With r²SCAN+rVV10, we obtain for rutile-type TiO<sub>2</sub> (pseudomorphic (100) film on MoO<sub>2</sub>, C2 symmetry, referred to the ideal rutile axes) (remark: not checked against measurements) a unit-cell dimension a of 4.551 Å, a lattice parameter b of 4.848 Å, a lattice constant c of 2.781 Å and a formula-unit volume of 30.67 Å^3.

With r²SCAN on r²SCAN+rVV10 geometries, we obtain for a Cl atom (bonded to Si; Cl-Si 2.08 Å) of intact adsorbed SiCl4 on bare amorphous InGaZnO4 (coverage 0.86 per nm²) (remark: one small patch, and a learned potential made the glass; at best metastable, as a reacted form is lower) a Cl Bader charge (ground state) of -0.71 e, a Cl Bader charge (core-hole state, incl. hole charge) of 0.04 e and a core-hole-induced increase in the adsorbate's Bader electron count (overestimates CT) of 0.15.

With rev-vdW-DF2, we obtain for an isolated Mn adatom on clean β-Mo<sub>2</sub>N(001) (remark: the same calculation in r2SCAN+rVV10 missed its lab check on metal adatoms) an adsorption energy relative to the free atom (negative = bound) of -2.925 eV.

With HSE06 (relaxed in HSE06), we obtain for N on O's site in amorphous In-Zn oxide (In:Zn = 1:5) (at an O site originally bonded to Zn at 1.96 Å, Zn at 1.98 Å, Zn at 2.00 Å, In at 2.23 Å) (remark: a learned potential made the glass; not checked against measurements, and a related check on crystals missed; one site in one model) a donor ionization energy (+1/0) of 0.93 eV, a (0/-1) acceptor level below the conduction band of 0.59 eV, a (+1/-1) transition level above the valence band of 1.23 eV, a (+1/0) donor level above the valence band of 1.06 eV and an acceptor ionization energy (0/-1) of 1.40 eV.

Calculations on an O atom (bonded to 2 In and 2 Zn; 2.50 Å from the defect) at interstitial H (charge -1; as H on metal; nearest metals Zn at 1.6 Å, Zn at 1.7 Å, In at 2.6 Å, In at 2.7 Å and In at 3.5 Å) in amorphous In-Ga-Zn oxide (In:Ga:Zn = 3:1:1) with DFT (r2SCAN) (remark: not checked against measurements; a learned potential made the glass; usually not the lowest form at this charge; includes a lasting rearrangement of the glass; without the cell's charged background, about 0.2 eV higher per unit of positive charge; with the core hole its sign may differ) yield an O 1s binding energy shift in the initial-state approximation, relative to the O mean in the pristine film of -0.11 eV and a change in the atom's initial-state O 1s binding energy on introducing the defect of 0.14 eV.

With ωB97M-V//ωB97X-D3(BJ), we obtain for the gas-phase dissociative ionization e⁻ + HfEtCl → HfCl + C2H5⁺ + 2 e⁻ (remark: not checked against measurements; the spin-orbit correction may lower a closed shell slightly too much) a 0 K thermochemical threshold energy of 10.90 eV.

Calculations on the reaction [CO2]H* + RuO4 → [CO2]ORuO2(OH)* at a full inhibitor layer of HCOOH (bound by HCOOH → CHO2* + ½ H2; 6.7 per nm²) on pristine Cu(111) (1.48 nm² periodic slab, gas held at 10 Pa) with transition-state theory on r²SCAN+rVV10 (remark: not checked against measurements; with estimated vibrations) yield a log10 of the site-normalised net rate (s⁻¹) at 150 °C, parallel reactions not considered of -1.5, a log10 of the site-normalised net rate (s⁻¹) at 250 °C, parallel reactions not considered of 1.3 and a log10 of the site-normalised net rate (s⁻¹) at 350 °C, parallel reactions not considered of 2.5.

Calculations on Ga-doped rutile TiO<sub>2</sub> with 2 Ga replacing Ti and 1 O vacancy per 8 formula units (lowest-energy config. found, (110) film, ε<sub>biaxial</sub> = -2%, SG Cm) with DFT (LDA) (remark: not checked against measurements; for one orientation of the dopants) yield an E(strained) − E(stress-free) of 42.1 meV per formula unit and an average in-plane stress (tensile positive) of -11.3 GPa.

Calculations on an adlayer of NH on Ni-terminated δ-Ni2Si(100) (axes b < a < c) (1.05 nm² cell) with rev-vdW-DF2 (remark: the surface itself rearranges; lies above a mixture of thinner and denser layers in rev-vdW-DF2) yield an eΦ at an adsorbate coverage of 9.6 per nm² of 4.10 eV and a Δq<sub>Bader</sub> per adsorbate (mean, negative for electron gain) at 9.6 nm⁻² of -1.15 e.

With ωB97X-D3(BJ), we obtain for gaseous GaMe2(SiH3) (name: dimethyl(silyl)gallium) a Hirshfeld atomic charge of Ga of 0.43 e, a sum of Hirshfeld atomic charges within each CH3 ligand of -0.16 e and a Hirshfeld charge of the silyl group of -0.11 e.

With r²SCAN+rVV10, we obtain for a single Ag atom on a free-standing 1H-MoS<sub>2</sub> sheet one layer thick, with one S vacancy on its upper face, stretched 2% biaxially (landing site when arriving from above, periodic 80-atom sheet) a highest occupied level relative to vacuum on the atom side of -5.21 eV and an energy of the lowest unoccupied state referenced to the atom-side vacuum level of -4.87 eV.

With r²SCAN+rVV10, we obtain for sphalerite-type Al<sub>0.75</sub>Sc<sub>0.25</sub>N with La occupying 2.08% of the cation sublattice (no applied stress, one SQS realization with cell contents Al<sub>35</sub>Sc<sub>12</sub>LaN<sub>48</sub>) (remark: not checked against measurements) a total energy relative to the wurtzite structure of 109.6 meV per formula unit.

Calculations on bis(ethylcyclopentadienyl)ruthenium adsorbed on a full inhibitor layer of (dimethylamino)trimethylsilane (bound by SiMe3(NMe2) + H* → SiC3H9* + C2H7N; 2.7 per nm²) on amorphous Al<sub>2</sub>O<sub>3</sub> surface with an OH density of 7.2 nm⁻² (1.11 nm² periodic slab model) with HSE06-D3(BJ)//r²SCAN+rVV10 (remark: not checked against measurements; one patch of a glass that a learned potential made; the slab has a lower form) yield an energy change on adsorption of the intact molecule (negative if bound) of -0.85 eV.

With harmonic transition-state theory on r²SCAN+rVV10//rev-vdW-DF2, we obtain for MoF<sub>6</sub>* + B* → MoF<sub>5</sub>* + BF* over Mo(110) at an B precoverage of 23.2 per nm² (periodic surface cell of 1.12 square nanometres) (remark: the same calculation in rev-vdW-DF2 missed its lab check on clean surfaces' barriers; a ligand has nearly left the adsorbed molecule; only an estimate, as no saddle converged) a log10 k<sub>b</sub> (s⁻¹ per site, unit coverages) at 300 °C of -4.3.

Calculations on the gas-phase unimolecular decomposition of the AuCl(C<sub>2</sub>H<sub>4</sub>) cation to Au(C<sub>2</sub>H<sub>4</sub>) + Cl⁺ with ωB97M-V//ωB97X-D3(BJ) (remark: not checked against measurements) yield a dissociation energy D_0 of 7.85 eV.

With r²SCAN on r²SCAN+rVV10 geometries, we obtain for an F atom (bonded to 2 W of the surface; one of 2 alike) of reacted hexafluorobutadiene (split into 3 × F (on W) and C4F3 (on W)) on bare W(110) surface (adsorbed at an areal density of 0.88/nm²) (remark: other products may be lower) a F Bader charge (ground state) of -0.71 e, a F Bader charge (core-hole state, incl. hole charge) of -0.06 e and a core-hole-induced increase in the adsorbate's Bader electron count (overestimates CT) of 0.42.

With PBEsol on r²SCAN+rVV10 geometries, we obtain for Ca replacing Al at the 180° (21-30) DW in wurtzite-phase AlN (kinked IDB*, kink spacing 2½ cells, migrating by kink motion, charge state -1, one defect per 82 Å² of wall) (remark: not checked against measurements; uncorrected for its images' field, which can attract the wall) a binding energy of the defect to the domain wall, positive for attraction of 0.145 eV and an absolute value of the defect energy difference between the two domains of 0.000 eV.

Calculations on SiH(a) → H(a) + Si(a) on the CoSi<sub>2</sub>(111) surface terminated by Si with rev-vdW-DF2 (remark: not checked against measurements) yield a reaction energy for separately adsorbed reactants and products of 0.07 eV.

With harmonic transition-state theory on r²SCAN+rVV10//rev-vdW-DF2, we obtain for adsorbed TiBr<sub>4</sub> + adsorbed H → adsorbed TiBr<sub>3</sub> + adsorbed HBr on Al-terminated Al<sub>3</sub>Ti(110) (remark: the same calculation in rev-vdW-DF2 missed its lab check on barriers; may include the slab's own magnetism; the program warned about an electronic state; only an estimate, as no saddle converged) a log10 of the forward rate constant in s⁻¹ at 200 °C, per site at unit coverages of -3.7, a log10 of the forward rate constant in s⁻¹ at 300 °C, per site at unit coverages of -0.6, a log10 of the forward rate constant in s⁻¹ at 400 °C, per site at unit coverages of 1.6 and a log10 k<sub>b</sub> (s⁻¹ per site, unit coverages) at 300 °C of 11.8.

With B2GP-PLYP-D3(BJ)//ωB97X-D3(BJ), we obtain for the gas-phase dissociation Mo(EtCp)2H → Mo(EtCp)H + EtCp (remark: not checked against measurements; a ground state's spin is unsure) a D_0 of 5.29 eV.

With hybrid DFT (HSE06), we obtain for Sb on B's site in zinc-blende BP (F-43m) (charge +2) (remark: from a small supercell, whose images affect the defect strongly) a Sb–P interatomic distance (4 closest P neighbours) of 2.32 Å and a radial force constant k<sub>r</sub> between Sb and each of its 4 nearest P neighbours of 16.7 eV/Å².

Calculations on B on Si's site next to interstitial Cr in diamond cubic Si (Fd-3m) (charge 0, spin 5/2, about C3v symmetry, nucleus: Si with 4 Si at 2.34 to 2.36 Å, 4.81 Å from the atom with the most spin, mean of 3 alike) with hybrid DFT (HSE06) (remark: the isotropic part lacks core polarization) yield an eigenvalue of A(²⁹Si) closest to zero of -4.10 MHz, a ²⁹Si principal hyperfine coupling constant (intermediate in magnitude) of -4.16 MHz and a largest-magnitude principal component of A(²⁹Si) of -5.03 MHz.

With transition-state theory on optB88-vdW//r²SCAN+rVV10, we obtain for the reaction O-H* + HfCl4 → O-HfCl3* + HCl on amorphous SiO<sub>2</sub> with a methylated surface, used as a model of SiOCH, having 2.8 Si-CH<sub>3</sub> and 1.4 OH per square nanometer (1.45 nm² periodic slab, gas held at 10 Pa) (remark: r2SCAN+rVV10 missed its lab check on sticking probabilities; one patch of a glass that a learned potential made; the slab may have a lower form) a log10 of the site-normalised net rate (s⁻¹) at 150 °C, parallel reactions not considered of 4.0, a log10 of the site-normalised net rate (s⁻¹) at 250 °C, parallel reactions not considered of 3.6, a log10 of the site-normalised net rate (s⁻¹) at 350 °C, parallel reactions not considered of 3.0 and a log10 of the site-normalised net rate (s⁻¹) at 450 °C, parallel reactions not considered of 2.6.

Calculations on HfO<sub>2</sub> (polar orthorhombic Pca2₁) doped with Ca on 3.12% of the cation sublattice and charge-balanced by vacancies on 1.56% of O sites (0 GPa, one Hf<sub>31</sub>CaO<sub>63</sub> quasirandom supercell, spatially uniform +P to −P switching, cross-plane oxygen motion through Pbcm) with r²SCAN+rVV10 (remark: not checked against measurements) yield an activation barrier for ferroelectric switching of 165.7 meV per formula unit, a ΔE between final and initial polarization states, E<sub>final</sub> − E<sub>initial</sub>, with dopants kept on their original sites of -0.1 meV per formula unit and a P<sub>s</sub> = ΔP/2 along the c axis of 66.4 μC cm⁻².

Calculations on the reaction Al(CH3CH(CH2)CH3)3Br* + TiBr3* → Al(CH3CH(CH2)CH3)2Br* + Ti(CH3CH(CH2)CH3)Br3* on Al-terminated γ-TiAl(110) with harmonic transition-state theory on r²SCAN+rVV10//rev-vdW-DF2 (remark: the same calculation in rev-vdW-DF2 missed its lab check on barriers; the slab's lower magnetic state isn't used) yield a log10 k<sub>b</sub> (s⁻¹ per site, unit coverages) at 300 °C of 0.5.

Calculations on the Si + V system (two neutral atoms in free space) (zero of energy at infinitely separated atoms, lowest electronic state obtained) with scalar-relativistic MP2 (remark: not checked against measurements) yield a two-body interaction energy at 1 Å separation of 65.22 eV, a two-body interaction energy at 1.1 Å separation of 40.12 eV, a two-body interaction energy at 1.2 Å separation of 25.21 eV, a two-body interaction energy at 1.3 Å separation of 15.29 eV, a two-body interaction energy at 1.4 Å separation of 10.12 eV and a two-body interaction energy at 1.5 Å separation of 5.658 eV.

Calculations on an O atom (neighbours Ga at 1.82 Å (which has 4 O), Ga at 1.83 Å (3 O), Zn at 2.19 Å (4 O); 1.87 Å from the defect) at an O vacancy holding one H (charge 0; as H on metal; the missing O was bonded to 1 Ga and 2 Zn; nearest metals Zn at 1.5 Å, Zn at 2.1 Å, Ga at 2.7 Å, Ga at 3.0 Å and Ga at 3.4 Å) in amorphous Ga-Zn oxide (Ga:Zn = 1:1) with HSE06 on r²SCAN geometries (remark: not checked against measurements; a learned potential made the glass; this form is never the stable one in HSE06) yield a ¹⁷O isotropic hfcc of -39.0 MHz, a smallest-magnitude ¹⁷O A-tensor principal component of -26.2 MHz, a principal ¹⁷O hyperfine coupling constant of intermediate magnitude of -26.9 MHz and a largest-magnitude principal value of the ¹⁷O hyperfine tensor of -64.0 MHz.

Calculations on a zinc interstitial defect in gallium monophosphide (defects of charge +2 at 1 × 10²⁰ cm⁻³, no scattering by free electrons or holes) with r²SCAN + T-matrix and Boltzmann transport (remark: this method missed its lab check on dopants that give free carriers; the defect's scattering is probably a little low) yield a LTC at 300 K with the defect modelled as massless and altering only the interatomic force constants of 58.6 W/(m K).

With r²SCAN-D4//PBE0-D3(BJ), we obtain for the gas-phase reaction Ti(NH2)2(NMe2)2 → Ti(NH2)2(NMe2) + NMe2 (remark: not checked against measurements) a BDE at 298 K of 313.3 kJ mol⁻¹.

Calculations on a Ga atom (neighbours O at 1.82, 1.83, 1.86 and 1.92 Å; nearest metal Zn at 3.03 Å; 2.09 Å from the defect) at an O vacancy (charge +2; the missing O was bonded to 1 In, 2 Ga and 1 Zn; nearest metals Ga at 2.1 Å, Ga at 2.2 Å, In at 2.7 Å, Ga at 3.0 Å and Zn at 3.1 Å) in amorphous indium gallium zinc oxide with an atomic ratio of In:Ga:Zn = 2:1:1 with r²SCAN ΔSCF (remark: not checked against measurements; a learned potential made the glass; includes a lasting rearrangement of the glass; without the cell's charged background, about 0.2 eV higher per unit of positive charge) yield a ΔE<sub>B</sub>(Ga 2p) with respect to the pristine-film Ga average of 0.15 eV.

With PBEsol ΔSCF on r²SCAN geometries, we obtain for an iridium interstitial defect in monoclinic hafnium(IV) oxide (charge +1, atom: O with 1 Ir at 2.06 Å and 3 Hf at 2.11 to 2.24 Å, 2.1 Å from the defect) (remark: such values missed their lab check) an O 1s binding energy shift with respect to the corresponding site in the pristine bulk of 0.99 eV and an O 1s XPS chemical shift vs. the mean of all oxygen sites in the defect-free crystal of 0.75 eV.

Calculations on gaseous MoO(OMe)2 (name: dimethoxooxomolybdenum) with PBE0-D3(BJ)//ωB97X-D3(BJ) (remark: not checked against measurements) yield a vertical detachment energy (VDE) of the anion of 1.08 eV.